DFT results

Compound, System, Theory, Ionization potential [eV]
WSe2 (tungsten diselenide), two-dimensional crystal, LDA, 5.37